Within harmonic transition-state theory on r²SCAN+rVV10//rev-vdW-DF2, the reaction Ir(acac)* + O* → Ir* + CH3C(O)2CHC(CH3)O* on Ir(100) (acac: acetylacetonate) (remark: the same calculation in rev-vdW-DF2 missed its lab check on barriers) is found to have a log10 of the forward rate constant in s⁻¹ (200 °C, per site at unit coverages) of -4.7, a log10 of the forward rate constant in s⁻¹ (300 °C, per site at unit coverages) of -1.5, a log10 of the forward rate constant in s⁻¹ (400 °C, per site at unit coverages) of 0.7 and a log10 of the backward rate constant in s⁻¹ (300 °C, per site at unit coverages) of 3.8. the reaction MoO2(acac)2* → MoO2(CH3C(O)CC(CH3)O)(acac)* + H* on Mo(110) precovered with 14.3 Zn per nm² (1.75 nm² cell, acac: acetylacetonate) was studied in harmonic transition-state theory on RPBE//rev-vdW-DF2 (remark: may be too fast, as any rise to the separated fragments isn't counted; the reactant is unbound in this method, so this means little), where its log10 of the forward rate constant in s⁻¹ (200 °C) equals -9.6, its log10 of the forward rate constant in s⁻¹ (300 °C) equals -5.7 and its log10 of the forward rate constant in s⁻¹ (400 °C) equals -2.9. Within harmonic transition-state theory on optB88-vdW//rev-vdW-DF2, the reaction Al(CH3)3* → Al(CH3)2* + CH3* on Al/Ni-terminated NiAl(110) precovered with 3.0 Me-amd per nm² (1.64 nm² cell, Me-amd: N,N'-dimethylacetamidinate) (remark: the same calculation in rev-vdW-DF2 missed its lab check on clean surfaces' barriers; the saddle has no imaginary mode on a rigid slab) is found to have a log10 of the forward rate constant in s⁻¹ (200 °C) of -5.5, a log10 of the forward rate constant in s⁻¹ (300 °C) of -3.0, a log10 of the forward rate constant in s⁻¹ (400 °C) of -1.3, a log10 of the backward rate constant in s⁻¹ (300 °C, per site at unit coverages) of 1.9 and a log10 of the reaction probability per collision from the gas (300 °C, if the layer doesn't block it) of -14.6. the ligand-loss step Al(CH₃CH(CH₂)CH₃)3Cl(ad) → Al(CH₃CH(CH₂)CH₃)2Cl(ad) + CH₃CH(CH₂)CH₃(ad) on the Al-terminated Ni₂Al₃(101̄1) slab was studied in harmonic transition-state theory on optB88-vdW//rev-vdW-DF2 (remark: the same calculation in rev-vdW-DF2 missed its lab check on barriers; an earlier saddle may be higher), where its log10 of the forward rate constant in s⁻¹ (200 °C) equals 8.1, its log10 of the forward rate constant in s⁻¹ (300 °C) equals 9.1, its log10 of the forward rate constant in s⁻¹ (400 °C) equals 9.7 and its log10 of the backward rate constant in s⁻¹ (300 °C, per site at unit coverages) equals 0.6. the reaction AlH(CH3)2* → AlH(CH3)* + CH3* on Al/Co-terminated CoAl(110) precovered with 6.6 CO per nm² (0.91 nm² cell) was studied in harmonic transition-state theory on optB88-vdW//rev-vdW-DF2 (remark: the same calculation in rev-vdW-DF2 missed its lab check on clean surfaces' barriers; the layer rearranges into a higher form than its reference, and a lower one may exist), where its log10 of the forward rate constant in s⁻¹ (200 °C) equals 3.4, its log10 of the forward rate constant in s⁻¹ (300 °C) equals 4.9, its log10 of the forward rate constant in s⁻¹ (400 °C) equals 5.9, its log10 of the backward rate constant in s⁻¹ (300 °C, per site at unit coverages) equals 3.3 and its log10 of the reaction probability per collision from the gas (300 °C, if the layer doesn't block it) equals 0.0. the surface reaction SiBrN(CH₃)₂(ads) → SiN(CH₃)₂(ads) + Br(ads) on C49-TiSi₂(021) with Si termination (lattice parameters a < c < b) was studied in harmonic transition-state theory on rev-vdW-DF2 (remark: this method missed its lab check on barriers), where its log10 of the forward rate constant in s⁻¹ (200 °C) equals 9.0, its log10 of the forward rate constant in s⁻¹ (300 °C) equals 9.9, its log10 of the forward rate constant in s⁻¹ (400 °C) equals 10.5 and its log10 of the backward rate constant in s⁻¹ (300 °C, per site at unit coverages) equals 3.5. Within harmonic transition-state theory on rev-vdW-DF2, the surface step Si₃H₈(ads) → SiH₃SiH₂(ads) + SiH₃(ads) on Co/Si-terminated CoSi(100) with a preadsorbed Cp coverage of 1.9 nm⁻² (1.56 nm² cell) (remark: this method missed its lab check on clean surfaces' barriers; an adsorbate has partly split; an adsorbed state may be short-lived; it may split as it lands) is found to have a log10 of the forward rate constant in s⁻¹ (200 °C) of 8.8, a log10 of the forward rate constant in s⁻¹ (300 °C) of 9.5 and a log10 of the forward rate constant in s⁻¹ (400 °C) of 10.1. Within harmonic transition-state theory on rev-vdW-DF2, CHOH* dissociating to COH* + H* on Al/Cu-terminated θ-CuAl₂(101) (remark: this method missed its lab check on barriers) is found to have a log10 of the forward rate constant in s⁻¹ (200 °C) of 1.9, a log10 of the forward rate constant in s⁻¹ (300 °C) of 4.0, a log10 of the forward rate constant in s⁻¹ (400 °C) of 5.4 and a log10 of the backward rate constant in s⁻¹ (300 °C, per site at unit coverages) of 6.8. Within harmonic transition-state theory on optB88-vdW//rev-vdW-DF2, SiH₂I₂* dissociation to SiH₂I* + I* on the (110) face of Si-terminated Mo₃Si carrying 3.7 N(CH₃)₂ per nm² (1.35 nm² cell) (remark: the same calculation in rev-vdW-DF2 missed its lab check on clean surfaces' barriers; the layer rearranges into a higher form than its reference, and a lower one may exist; the search may have missed a lower arrangement of the layer) is found to have a log10 of the forward rate constant in s⁻¹ (200 °C) of 11.4, a log10 of the forward rate constant in s⁻¹ (300 °C) of 11.6, a log10 of the forward rate constant in s⁻¹ (400 °C) of 11.7 and a log10 of the backward rate constant in s⁻¹ (300 °C, per site at unit coverages) of 5.7. Within harmonic transition-state theory on rev-vdW-DF2, N₂H₄* dissociation to NH₂NH* and H* on the Ru(101̄5) surface with 1.8 preadsorbed EtCp ligands per nm² (1.69 nm² cell) (remark: this method missed its lab check on clean surfaces' barriers) is found to have a log10 of the forward rate constant in s⁻¹ (200 °C) of 8.8, a log10 of the forward rate constant in s⁻¹ (300 °C) of 9.6, a log10 of the forward rate constant in s⁻¹ (400 °C) of 10.1 and a log10 of the backward rate constant in s⁻¹ (300 °C, per site at unit coverages) of 0.4. the surface step Al(C₂H₅)₂* + RuCl₄* → Al(C₂H₅)₂Cl* + RuCl₃* on the Al/Ru-terminated (110) face of RuAl was studied in harmonic transition-state theory on RPBE//rev-vdW-DF2, where its log10 of the forward rate constant in s⁻¹ (200 °C, per site at unit coverages) equals 3.7, its log10 of the forward rate constant in s⁻¹ (300 °C, per site at unit coverages) equals 5.3, its log10 of the forward rate constant in s⁻¹ (400 °C, per site at unit coverages) equals 6.4 and its log10 of the backward rate constant in s⁻¹ (300 °C, per site at unit coverages) equals 9.5. the reaction SiClCH3* → CH3* + SiCl* on Si/Ti-terminated Ti5Si3(0001) was studied in harmonic transition-state theory on r²SCAN+rVV10//rev-vdW-DF2 (remark: the same calculation in rev-vdW-DF2 missed its lab check on barriers; run without spin, with rev-vdW-DF2's change with spin added; the program warned about an electronic state), where its log10 of the forward rate constant in s⁻¹ (200 °C) equals -1.2, its log10 of the forward rate constant in s⁻¹ (300 °C) equals 1.4, its log10 of the forward rate constant in s⁻¹ (400 °C) equals 3.3 and its log10 of the backward rate constant in s⁻¹ (300 °C, per site at unit coverages) equals -0.3. Within harmonic transition-state theory on optB88-vdW//rev-vdW-DF2, BH₂OC(CF₃)(CHC(CF₃)(O))* → hfac* + BH₂* on Rh(100) (hfac: hexafluoroacetylacetonate) (remark: the same calculation in rev-vdW-DF2 missed its lab check on barriers; a lower, chelated state may have been missed) is found to have a log10 of the forward rate constant in s⁻¹ (200 °C) of 6.1, a log10 of the forward rate constant in s⁻¹ (300 °C) of 7.3 and a log10 of the forward rate constant in s⁻¹ (400 °C) of 8.1. Within harmonic transition-state theory on RPBE//rev-vdW-DF2, Al(C₂H₅)Cl* → Al(C₂H₅)* + Cl* on η2-CuAl(001) (Al/Cu-terminated, axis convention b < c < a) is found to have a log10 of the forward rate constant in s⁻¹ (200 °C) of 7.4, a log10 of the forward rate constant in s⁻¹ (300 °C) of 8.3, a log10 of the forward rate constant in s⁻¹ (400 °C) of 8.9 and a log10 of the backward rate constant in s⁻¹ (300 °C, per site at unit coverages) of 7.3. Within harmonic transition-state theory on rev-vdW-DF2, the reaction Hf(NH2)F2* → Hf(HF)(NH)F* on Hf/N-terminated HfN(100) (remark: this method missed its lab check on barriers; no saddle, and the path may rise further) is found to have a log10 of the forward rate constant in s⁻¹ (200 °C) of -14.2, a log10 of the forward rate constant in s⁻¹ (300 °C) of -9.2, a log10 of the forward rate constant in s⁻¹ (400 °C) of -5.7 and a log10 of the backward rate constant in s⁻¹ (300 °C) of 8.0. the elementary step MoCl₅* → MoCl₄* + Cl* on Si-terminated MoSi₂(112) (tetragonal phase) at an initial Cl* coverage of 6.5 nm⁻² (1.24 nm² cell) was studied in harmonic transition-state theory on rev-vdW-DF2 (remark: this method missed its lab check on clean surfaces' barriers; the surface itself rearranges; the layer rearranges into a higher form than its reference, and a lower one may exist; an adsorbed state may be short-lived; the barrier may be far too high, as the path may not begin at the reactant's lowest pose; the saddle has no imaginary mode on a rigid slab; may include a further rebuilding of the surface; the saddle is mainly another motion than the bond's breaking; may be too fast, as any rise to the separated fragments isn't counted; further bonds break past the saddle), where its log10 of the forward rate constant in s⁻¹ (200 °C) equals -7.3, its log10 of the forward rate constant in s⁻¹ (300 °C) equals -4.3 and its log10 of the forward rate constant in s⁻¹ (400 °C) equals -2.2. Within harmonic transition-state theory on r²SCAN+rVV10//rev-vdW-DF2, bond scission in Co(CO)₃(NO)* to give Co(CO)₂(NO)* and CO* on Si-terminated CoSi₂(111) with a pre-existing H adlayer of 8.1 atoms per nm² (1.12 nm² cell) (remark: the same calculation in rev-vdW-DF2 missed its lab check on clean surfaces' barriers; the layer rearranges into a lower form than its reference; counts from the reactant's rearranged layer; the top may be too high, as its layer is in a higher form than the reactant's; may be too fast, as any rise to the separated fragments isn't counted) is found to have a log10 of the forward rate constant in s⁻¹ (200 °C) of 6.6, a log10 of the forward rate constant in s⁻¹ (300 °C) of 7.5 and a log10 of the forward rate constant in s⁻¹ (400 °C) of 8.1. Within harmonic transition-state theory on RPBE//rev-vdW-DF2, the reaction Al(N(CH3)2)F2* → Al(N(CH3)2)F* + F* on Al-terminated D023-ZrAl3(110) is found to have a log10 of the forward rate constant in s⁻¹ (200 °C) of 9.0, a log10 of the forward rate constant in s⁻¹ (300 °C) of 9.7, a log10 of the forward rate constant in s⁻¹ (400 °C) of 10.3, a log10 of the backward rate constant in s⁻¹ (300 °C, per site at unit coverages) of 11.0 and a log10 of the reaction probability per collision from the gas (300 °C) of 0.0. Within harmonic transition-state theory on r²SCAN+rVV10//rev-vdW-DF2, the dissociation Si₃H₈* → SiH₃SiHSiH₃* + H* on the mixed Ru/Si-terminated RuSi(110) surface (CsCl structure) precovered with 2.1 tmm per nm² (0.97 nm² cell, tmm: trimethylenemethane) (remark: the same calculation in rev-vdW-DF2 missed its lab check on clean surfaces' barriers; an adsorbate has partly split; it may split as it lands; the barrier may be far too high, as the path may not begin at the reactant's lowest pose) is found to have a log10 of the forward rate constant in s⁻¹ (200 °C) of -0.2, a log10 of the forward rate constant in s⁻¹ (300 °C) of 2.5 and a log10 of the forward rate constant in s⁻¹ (400 °C) of 4.4. Within harmonic transition-state theory on r²SCAN+rVV10//rev-vdW-DF2, SiH₂I₂(a) → SiH₂I(a) + I(a) on Si-terminated NiSi₂(111) predosed to a coverage of 15.6 Ni atoms/nm² (1.15 nm² cell) (remark: the same calculation in rev-vdW-DF2 missed its lab check on clean surfaces' barriers; an adsorbed state may be short-lived; it may split as it lands) is found to have a log10 of the forward rate constant in s⁻¹ (200 °C) of 12.4, a log10 of the forward rate constant in s⁻¹ (300 °C) of 12.4 and a log10 of the forward rate constant in s⁻¹ (400 °C) of 12.4. Within harmonic transition-state theory on RPBE//rev-vdW-DF2, the reaction AlH3(N(CH3)3)* → AlH2(N(CH3)3)* + H* on Al-terminated Al3Ti(110) precovered with 3.6 CH3CH(CH3)O per nm² (1.4 nm² cell) (remark: the layer rearranges into a higher form than its reference, and a lower one may exist; may be too fast, as any rise to the separated fragments isn't counted; the reactant is unbound in this method, so this means little) is found to have a log10 of the forward rate constant in s⁻¹ (200 °C) of 13.0, a log10 of the forward rate constant in s⁻¹ (300 °C) of 13.1 and a log10 of the forward rate constant in s⁻¹ (400 °C) of 13.1. Within harmonic transition-state theory on r²SCAN+rVV10//rev-vdW-DF2, the reaction AlH(iPr-amd)* → AlH* + iPr-amd* on Co(0001) (iPr-amd: N,N'-diisopropylacetamidinate) (remark: the same calculation in rev-vdW-DF2 missed its lab check on barriers; its magnetic state may differ from rev-vdW-DF2's) is found to have a log10 of the forward rate constant in s⁻¹ (200 °C) of 7.1, a log10 of the forward rate constant in s⁻¹ (300 °C) of 8.1 and a log10 of the forward rate constant in s⁻¹ (400 °C) of 8.8. the reaction MoH2Cp2* → MoH2(Cp)* + (Cp)* on Mo/N-terminated β-Mo2N(001) was studied in harmonic transition-state theory on rev-vdW-DF2 (remark: this method missed its lab check on barriers; an adsorbate's ring lies on the surface, and has nearly left its metal; it probably has a faster way to split), where its log10 of the forward rate constant in s⁻¹ (200 °C) equals 12.0, its log10 of the forward rate constant in s⁻¹ (300 °C) equals 12.2 and its log10 of the forward rate constant in s⁻¹ (400 °C) equals 12.4. Within harmonic transition-state theory on optB88-vdW//rev-vdW-DF2, the reaction SiH3CH3* → CH3* + SiH3* on Si-terminated TaSi2(10-12) precovered with 11.8 Si per nm² (1.53 nm² cell) (remark: the same calculation in rev-vdW-DF2 missed its lab check on clean surfaces' barriers) is found to have a log10 of the forward rate constant in s⁻¹ (200 °C) of -6.3, a log10 of the forward rate constant in s⁻¹ (300 °C) of -3.2, a log10 of the forward rate constant in s⁻¹ (400 °C) of -1.0, a log10 of the backward rate constant in s⁻¹ (300 °C, per site at unit coverages) of -12.4 and a log10 of the reaction probability per collision from the gas (300 °C) of -14.3.